* amorphous InGaZnO4 of low density (4.75 g/cm³), Zn atom (with a share of the trapped electrons; neighbours O at 1.87 and 1.93 Å; nearest metal In at 2.57 Å; 2.35 Å from the defect) at an O vacancy (charge 0; the missing O was bonded to 1 In, 1 Ga and 2 Zn; nearest metals Zn at 2.1 Å, Ga at 2.2 Å, In at 2.3 Å, Zn at 2.4 Å and Zn at 3.0 Å): LAK on r2SCAN geometries (remark: such values missed their lab check; a learned potential made the glass) ⁶⁷Zn quadrupole coupling constant (C_Q) 47.3 MHz, electric field gradient asymmetry parameter 0.47
* amorphous In-Ga-Zn oxide (In:Ga:Zn = 5:1:6), Zn atom (bonded to 5 O; 3.84 Å from the defect) at an O vacancy (charge +2; the missing O was bonded to 2 In and 1 Zn; nearest metals Zn at 2.1 Å, In at 2.4 Å, In at 2.4 Å, Zn at 3.0 Å and In at 3.3 Å): HSE06 on r2SCAN geometries (remark: such values missed their lab check; a learned potential made the glass; includes a lasting rearrangement of the glass) ⁶⁷Zn quadrupole coupling constant (C_Q) 14.5 MHz